{"formula": "low-density a-InGaZnO4 (ρ = 5.24 g/cm³)", "case": "O atom (bonded to 3 In and 1 Zn; 3.05 Å from the defect) at interstitial H (charge -1; as a hydroxyl; nearest metals Ga at 2.4 Å, Zn at 2.5 Å, Ga at 2.6 Å, Zn at 2.6 Å and Zn at 3.0 Å)", "xc": "HSE06 on r2SCAN geometries", "remark": "such values missed their lab check; a learned potential made the glass; metals trap two of the electrons, and in HSE06 such forms are almost never as stable as charge +1; includes a lasting rearrangement of the glass", "NQCC C_Q for ¹⁷O [MHz]": 1.70}
{"formula": "gas-phase reaction Al(N(CH3)2)(C2H5)2 → AlH(C2H5)2 + CH3NCH2", "xc": "r2SCAN+rVV10//PBE0-D3(BJ)", "remark": "not checked against measurements", "ΔrH(298 K) [kJ mol⁻¹]": 193.0}
{"formula": "the gas-phase oxidative addition RhCl3 + NH3 → RhH(NH2)Cl3", "xc": "ωB97X-D3(BJ)", "length of the reacting N–H bond in the second reactant [Å]": 1.01, "Mayer's bond order for the reacting nitrogen-hydrogen bond in the second-listed reactant": 1.00, "net atomic charge of N in the second reactant from Hirshfeld analysis [e]": -0.33}
{"formula": "gas-phase formation of TaHCl4 and SiCl(CH3)3 from TaCl5 and SiH(CH3)3 via ligand exchange", "xc": "PBE0-D3(BJ)//ωB97X-D3(BJ)", "remark": "not checked against measurements", "ΔrH(298 K) [kJ mol⁻¹]": 6.3}
{"formula": "rearranged form of α-cristobalite SiO2(101) with NH2", "case": "recoil ejection of NH2 from the surface, T = 0 K, supercell area 1.63 nm², one trajectory following a 6.516 eV outward normal recoil of the whole NH2 species, with its N atom 0.89 Å deeper than the topmost atom and 1 N–Si bond to the surface", "xc": "r2SCAN molecular dynamics", "force on the NH2 group directed back towards the surface at 6.23 fs [eV/Å]": 4.68, "force on the NH2 group directed back towards the surface at 14.63 fs [eV/Å]": 3.69, "force on the NH2 group directed back towards the surface at 24.56 fs [eV/Å]": 1.73, "force on the NH2 group directed back towards the surface at 39.56 fs [eV/Å]": 0.37, "force on the NH2 group directed back towards the surface at 58.04 fs [eV/Å]": 0.29}
{"formula": "amorphous Si3N4 film surface with NH2 and NH site densities of 4.3 and 4.3 nm⁻², respectively", "case": "reaction [C2H3O2]* + RuCpEt(CO)2 → [C2H3O2]Ru(C5H5)Et(CO)* + CO (RuCpEt(CO)2 = dicarbonyl(cyclopentadienyl)(ethyl)ruthenium) at a full inhibitor layer of acetic acid (bound by AcOH + NH2* → C2H3O2* + NH3; 4.3 per nm²), less one molecule per cell,, A = 1.16 nm² per cell", "xc": "HSE06-D3(BJ)//r2SCAN+rVV10", "remark": "not checked against measurements; its edge-sharing tetrahedra may be unusually reactive; one patch of a glass that a learned potential made; the slab has a lower form", "final-state energy with products adsorbed, relative to reactants at infinite separation [eV]": 1.01, "ΔEr for non-interacting reactants going to non-interacting products [eV]": 1.28}
{"formula": "the reaction MoCp(CO)2(NO)* → MoCp(CO)(NO)* + CO* on Mo(321) precovered with 1.8 (Cp) per nm²", "case": "1.67 nm² cell", "xc": "r2SCAN+rVV10//rev-vdW-DF2", "remark": "the same calculation in rev-vdW-DF2 missed its lab check on clean surfaces' barriers", "transition-state energy referenced to the vapour-phase reactant [eV]": -5.94, "TS energy shift, covered minus clean surface, gas-referenced [eV]": 0.56}
{"formula": "unsupported 8-cation-layer Hf0.5Zr0.5O2 (001) slab cleaved from the monoclinic P21/c phase", "case": "ordering: alternating Hf/Zr planes, in-plane lattice: relaxed, areas: as cut, adsorbates: none", "xc": "r2SCAN+rVV10", "remark": "not checked against measurements", "cation layer 7 effective coordination number (layers numbered from the higher-vacuum-level side)": 6.2, "cation layer 8 effective coordination number (layers numbered from the higher-vacuum-level side)": 4.9}
{"formula": "F⁻ attack on the germanium model cluster GeH2(OH)-GeH3 with Ge–Ge bond rupture in aqueous solution", "case": "3 additional explicit H₂O, etchant at 1 mol L⁻¹, associative reaction path", "xc": "PBE0-D3(BJ)/SMD//B3LYP-D4", "remark": "this method missed its lab check", "Gibbs free energy of the product complex relative to the separated reactants at 25 °C [kJ mol⁻¹]": 53.7}
{"formula": "CH2CHCHCH2O* → CH2CHCHCHO* + H* on Ru(0001)", "xc": "harmonic transition-state theory on rev-vdW-DF2", "remark": "this method missed its lab check on barriers", "log10(kf/s⁻¹) at 200 °C": 9.7, "log10(kf/s⁻¹) at 300 °C": 10.3, "log10(kf/s⁻¹) at 400 °C": 10.8, "base-10 logarithm of the per-site reverse rate constant in s⁻¹ at 300 °C and unit coverages": 4.6}
{"formula": "amorphous In-Zn-O with In:Zn = 2:1", "case": "O atom (bonded to 4 In; 2.85 Å from the defect) at interstitial H (charge -1; as a hydroxyl; nearest metals In at 2.6 Å, Zn at 2.7 Å, In at 2.7 Å, In at 2.7 Å and Zn at 2.8 Å)", "xc": "LAK on r2SCAN geometries", "remark": "such values missed their lab check; a learned potential made the glass; it may ionize in a larger cell; metals trap two of the electrons, and in HSE06 such forms are almost never as stable as charge +1", "NQCC C_Q for ¹⁷O [MHz]": 1.73}
{"formula": "HCl-dosed m-ZrO2(-111), initially clean, at an uptake of 1.5 HCl nm⁻²", "case": "surface area of 1.33 nm² per cell", "xc": "r2SCAN+rVV10", "remark": "from a provisional projection", "mean H-O ICOHP for added hydrogen bonded to 1 O [eV]": -9.29, "mean ICOBI per H–O bond, added H with 1 O neighbors": 0.79}
{"formula": "Si36O75H6 model of amorphous SiO2 with a 1:6 OH-to-Si ratio", "case": "one H2O molecule", "xc": "r2SCAN+rVV10", "remark": "not checked against measurements; the glass is a bond-switching model", "solution energy at the most stable site (relative to the free gas, negative if bound, median of 5 cells) [eV]": -0.79, "median of the minimum-energy-site solution energies of 5 cells (ZPVE included, free gas as reference, negative means bound) [eV]": -0.67}
{"formula": "H2O2(ads) → 2 OH(ads) on Ir(111)", "xc": "harmonic transition-state theory on optB88-vdW//rev-vdW-DF2", "remark": "the same calculation in rev-vdW-DF2 missed its lab check on barriers", "log10(kf/s⁻¹) at 200 °C": 12.2, "log10(kf/s⁻¹) at 300 °C": 12.3, "log10(kf/s⁻¹) at 400 °C": 12.4, "base-10 logarithm of the per-site reverse rate constant in s⁻¹ at 300 °C and unit coverages": -7.2, "log10 of the reaction probability per gas-surface collision at 300 °C": 0.0}
{"formula": "beta-gallium oxide", "sg": "#12", "case": "Ga-site Si, Ga tetrahedral site, q = +1, defect density 1e20 cm⁻³, without phonon–carrier scattering, orientation-averaged", "xc": "r2SCAN + T-matrix and Boltzmann transport", "remark": "this method missed its lab check on dopants that give free carriers; the defect's scattering is probably a little low", "lattice thermal conductivity at 300 K with defect scattering from force-constant changes only [W m⁻¹ K⁻¹]": 16.8}
{"formula": "Heusler YAu2In", "sg": "Fm-3m", "case": "r2SCAN structure", "xc": "GGA-PBEsol", "⟨vF⟩ [×10⁵ m/s]": 9.18}